Formula & Symmetry & Method & Average unscreened plasma frequency [eV] \\
\hline
Ba₃Ru₂TaO₉ & P6₃/mmc & r2SCAN, from the Fermi surface & 0.76 \\
Nb₃B₂ & P4/mbm & r2SCAN+rVV10, from the Fermi surface & 4.66 \\